r2SCAN gives MnCuAu$_{2}$ in P4/mmm, no. 123 (remark: metallic, and in good metals electrons carry most of the heat) a K/G of 4.44, a speed of longitudinal sound waves of 3.62 km s⁻¹, a transverse acoustic velocity of 1.50 km s⁻¹, an average sound speed v$_{avg}$ of 1.70 km s⁻¹, a Debye characteristic temperature of 203 K and a minimal lattice thermal conductivity (k$_{min}$) of 0.59 W/(m·K).
r2SCAN predicts that Fe$_{6}$ZnInN$_{2}$ in R$\bar{3}$m, no. 166 (remark: metallic, and in good metals electrons carry most of the heat) has a K/G of 2.24, a speed of longitudinal sound waves of 5.72 km s⁻¹, a transverse acoustic velocity of 3.02 km s⁻¹, an average sound speed v$_{avg}$ of 3.38 km s⁻¹, a Debye characteristic temperature of 444 K and a minimal lattice thermal conductivity (k$_{min}$) of 1.3 W/(m·K).
r2SCAN gives Ba2BiZnO5 in Cmc21 (remark: metallic, and in good metals electrons carry most of the heat) a K/G of 2.27, a speed of longitudinal sound waves of 3.80 km s⁻¹, a transverse acoustic velocity of 2.00 km s⁻¹, an average sound speed v$_{avg}$ of 2.24 km s⁻¹, a Debye characteristic temperature of 261 K and a minimal lattice thermal conductivity (k$_{min}$) of 0.67 W/(m·K).
r2SCAN predicts that Ni$_{2}$GaGe$_{3}$ in C222$_{1}$, no. 20 (remark: metallic, and in good metals electrons carry most of the heat) has a K/G of 1.79, a speed of longitudinal sound waves of 5.36 km s⁻¹, a transverse acoustic velocity of 3.04 km s⁻¹, an average sound speed v$_{avg}$ of 3.38 km s⁻¹, a Debye characteristic temperature of 412 K and a minimal lattice thermal conductivity (k$_{min}$) of 1.1 W/(m·K).
r2SCAN+rVV10 gives ordered La$_{3}$IrTe$_{1.5}$Se$_{0.5}$ in C2/m, no. 12 (remark: metallic, and in good metals electrons carry most of the heat) a K/G of 2.24, a speed of longitudinal sound waves of 3.66 km s⁻¹, a transverse acoustic velocity of 1.94 km s⁻¹, an average sound speed v$_{avg}$ of 2.17 km s⁻¹, a Debye characteristic temperature of 206 K and a minimal lattice thermal conductivity (k$_{min}$) of 0.43 W/(m·K).
r2SCAN predicts that MnAu$_{2}$Zn$_{8}$ in Immm, no. 71 (remark: metallic, and in good metals electrons carry most of the heat) has a K/G of 4.24, a speed of longitudinal sound waves of 3.69 km s⁻¹, a transverse acoustic velocity of 1.56 km s⁻¹, an average sound speed v$_{avg}$ of 1.77 km s⁻¹, a Debye characteristic temperature of 213 K and a minimal lattice thermal conductivity (k$_{min}$) of 0.62 W/(m·K).
r2SCAN gives Sr$_{2}$PdCuN in P4/mmm, no. 123 a K/G of 1.83, a speed of longitudinal sound waves of 4.50 km s⁻¹, a transverse acoustic velocity of 2.53 km s⁻¹, an average sound speed v$_{avg}$ of 2.81 km s⁻¹, a Debye characteristic temperature of 305 K and a minimal lattice thermal conductivity (k$_{min}$) of 0.70 W/(m·K).
r2SCAN predicts that CoRh$_{4}$Al$_{5}$ in P4/mmm, no. 123 (remark: metallic, and in good metals electrons carry most of the heat) has a K/G of 1.72, a speed of longitudinal sound waves of 6.87 km s⁻¹, a transverse acoustic velocity of 3.93 km s⁻¹, an average sound speed v$_{avg}$ of 4.37 km s⁻¹, a Debye characteristic temperature of 555 K and a minimal lattice thermal conductivity (k$_{min}$) of 1.5 W/(m·K).
r2SCAN+rVV10 gives Sn$_{4}$AsTe$_{3}$ in P4/mmm, no. 123 (remark: metallic, and in good metals electrons carry most of the heat) a K/G of 2.23, a speed of longitudinal sound waves of 3.51 km s⁻¹, a transverse acoustic velocity of 1.86 km s⁻¹, an average sound speed v$_{avg}$ of 2.08 km s⁻¹, a Debye characteristic temperature of 200 K and a minimal lattice thermal conductivity (k$_{min}$) of 0.42 W/(m·K).
r2SCAN predicts that CaAg$_{4}$In in F$\bar{4}$3m, no. 216 (remark: metallic, and in good metals electrons carry most of the heat) has a K/G of 2.79, a speed of longitudinal sound waves of 3.75 km s⁻¹, a transverse acoustic velocity of 1.85 km s⁻¹, an average sound speed v$_{avg}$ of 2.07 km s⁻¹, a Debye characteristic temperature of 226 K and a minimal lattice thermal conductivity (k$_{min}$) of 0.55 W/(m·K).
r2SCAN gives Sr$_{5}$AgO$_{6}$ in C2/m, no. 12 a K/G of 2.16, a speed of longitudinal sound waves of 5.20 km s⁻¹, a transverse acoustic velocity of 2.78 km s⁻¹, an average sound speed v$_{avg}$ of 3.11 km s⁻¹, a Debye characteristic temperature of 363 K and a minimal lattice thermal conductivity (k$_{min}$) of 0.92 W/(m·K).
r2SCAN gives Pd2CuZn3Al3 in P-62m (remark: metallic, and in good metals electrons carry most of the heat) a K/G of 2.62, a speed of longitudinal sound waves of 5.26 km s⁻¹, a transverse acoustic velocity of 2.64 km s⁻¹, an average sound speed v$_{avg}$ of 2.97 km s⁻¹, a Debye characteristic temperature of 365 K and a minimal lattice thermal conductivity (k$_{min}$) of 1.0 W/(m·K).